First-principles data

formula  symmetry  case  theory  remark  result
dissociative electron attachment to gas-phase Bi(SiH3)3 producing Bi(SiH3)2⁻ and SiH3  -  -  PBE0-D3(BJ)//ωB97X-D3(BJ)  not checked against measurements  thermodynamic threshold energy at 0 K 0.41 eV
tetragonal (P42/nmc) ZrO2 with Ta on 3.12% of the cation sites and N on 1.56% of the anion sites  -  stress-free, one quasi-random Zr31TaO63N cell  r2SCAN meta-GGA  the same calculation in r2SCAN+rVV10 missed its lab check  mean static dielectric constant at fixed strain 58.5; lowest eigenvalue of the clamped static dielectric tensor 18.4; middle principal static relative permittivity at fixed strain 76.8; maximum principal value of the clamped static dielectric tensor (constant strain) 80.4
Sr-doped monoclinic ZrO2 (P21/c) with Sr on 3.12% of cation sites and charge-compensating vacancies on 1.56% of O sites  -  clamped to the polar phase's (001) plane at -1% biaxial strain, in its own lowest orientation, one quasi-random Zr31SrO63 cell  GGA-PBEsol  not checked against measurements  mean static dielectric constant at fixed strain 20.1; clamped out-of-plane static dielectric constant with the long axis normal to the film and the 2-fold axis in-plane 17.0; direction-averaged optical permittivity 5.27; lowest eigenvalue of the clamped static dielectric tensor 16.7; middle principal static relative permittivity at fixed strain 21.5; maximum principal value of the clamped static dielectric tensor (constant strain) 22.2
monoclinic IGZO  No. 10  pair made of interstitial fluorine and silicon replacing gallium (F_i–Si_Ga), Ga and Zn ordered in rows, charge +1, spin 1/2, about C1 symmetry, nucleus: F with 1 Ga at 1.84 Å and 1 Zn at 1.95 Å, part of the defect, 2.29 Å from the atom with the most spin  PBEsol on HSE06 geometries  a lower, rearranged state exists  Voronoi spin population of the atom 0.043 electrons
aqueous cleavage of the Ge-H bond of GeH(GeH3)2-H (a cluster model of germanium) by F⁻ with NH4⁺  -  3 further explicit waters, etchant at 1 mol/L, its parts already together, direct path with no adduct  ωB97M-V/SMD//B3LYP-D4  this method missed its lab check; ωB97M-V's barriers for Ge and SiGe are far above those from measured etch rates  contribution of the gas-phase electronic energy to Δ‡G at T = 25 °C 118.8 kJ mol⁻¹; continuum solvation correction ΔΔG_solv to the free-energy barrier at 25 °C -6.3 kJ mol⁻¹; zero-point component ΔE_ZPE of the Gibbs activation energy at 25 °C -11.5 kJ mol⁻¹; thermal correction to ΔH‡ at 25 °C (ZPE not included) 4.4 kJ mol⁻¹; activation entropy term −TΔS‡ at 25 °C 43.7 kJ mol⁻¹
a free-standing (100) film of 6 cation layers cut from polar orthorhombic (Pca21) Hf0.5Zr0.5O2  -  polar axis c, Hf and Zr in alternate planes, with 4 H2O taken up on each face per 26 Å² cell  r2SCAN+rVV10  not checked against measurements  surface stress along the 5.04 Å cell edge (tensile positive) -0.04 N/m; surface stress perpendicular to the 5.04 Å cell edge (tensile positive) -1.88 N/m; absolute shear surface stress along the 5.04 Å lattice vector 0.39 N/m
gas-phase DI channel e⁻ + IrF2 → 2e⁻ + IrF⁺ + F  -  -  PBE0-D3(BJ)//ωB97X-D3(BJ)  not checked against measurements  thermodynamic threshold energy at 0 K 14.21 eV
the reaction SiH2Br* → SiHBr* + H* on Si/Ti-terminated C54-TiSi2(131) (axes a < b < c)  -  -  rev-vdW-DF2  the barrier may be too low, as DFT didn't follow the whole path  Si-H separation at the saddle point for the dissociating bond 2.10 Å; magnitude of the imaginary vibrational wavenumber at the saddle point, slab kept rigid 188 1/cm; net adsorbate charge at the transition state from Bader analysis -0.87 e; ZPE correction to Ea,fwd -0.08 eV
the reaction Rh(EtCp)(cod)* → Rh(cyclo[CCH2CH2CHCHCH2CH2CH])(EtCp)* + H* on Rh(211)  -  cod: 1,5-cyclooctadiene  RPBE//rev-vdW-DF2  this method puts whole depositions too far uphill  reaction energy with each species adsorbed separately -1.16 eV
S vacancy with added 2 F near the interface of amorphous SiO2 on monolayer MoS2  -  1.5 Å into the monolayer MoS2 from interface 1  TASK  one site in one model; one charge is only metastable; the defect moves or rebonds away from this site; includes a wider rearrangement of the stack; the same calculation in HSE06 missed its lab check  CTL (-1/-2) referenced to the VBM of single-layer MoS2 2.03 eV
the reaction CH2C* → CH2* + C* on Si-terminated PtSi(011) (axes b < a < c)  -  -  harmonic transition-state theory on optB88-vdW//rev-vdW-DF2  the same calculation in rev-vdW-DF2 missed its lab check on barriers  log10 of the reverse rate coefficient in s⁻¹ per surface site at 300 °C, for unit coverages of the reacting species 3.8
non-crystalline Al2O3 carrying 7.2 OH per nm² of surface  -  C atom (bonded to 3 H and N) of intact adsorbed HNEtMe, coverage 0.90 per nm²  r2SCAN ΔSCF on r2SCAN+rVV10 geometries  one small patch, and a learned potential made the glass; the surface is metastable, as it has a lower form  C 1s core-electron binding energy (CEBE) from the adsorbate-free substrate's vacuum level on a scale anchored to one measured line 291.36 eV
gaseous MoH2Cl3  -  name: trichlorodihydridomolybdenum  r2SCAN-D4//ωB97X-D3(BJ)  not checked against measurements  vertical ionization energy 8.78 eV; adiabatic ionization potential with rearrangement of the cation 8.33 eV; vertical electron affinity 1.69 eV; AEA 2.51 eV; E(neutral) − E(anion) at the anion's equilibrium geometry 3.12 eV
CH2CCHCCH adsorbed on Al/Co-terminated CoAl(110)  -  -  optB88-vdW//rev-vdW-DF2  the same calculation in rev-vdW-DF2 missed its lab check on binding energies  harmonic-oscillator adsorption free energy at 10 Pa, 200 °C -2.63 eV; harmonic-oscillator adsorption free energy at 10 Pa, 300 °C -2.32 eV; harmonic-oscillator adsorption free energy at 10 Pa, 400 °C -2.00 eV
gas-phase dissociative electron attachment e⁻ + Ti(NHMe)4 → Ti(NHMe)3 + NHMe⁻  -  -  B2GP-PLYP-D3(BJ)//ωB97X-D3(BJ)  not checked against measurements  thermodynamic threshold energy at 0 K 3.29 eV
reaction H2* → 2 H* on Ru(0001) precovered with 1.9 dmpd per nm²  -  1.59 nm² cell, dmpd: 2,4-dimethylpentadienyl  r2SCAN+rVV10//rev-vdW-DF2  the same calculation in rev-vdW-DF2 missed its lab check on clean surfaces' barriers; an adsorbed state may be short-lived  activation energy (Ea) relative to the adsorbed reactant state 0.00 eV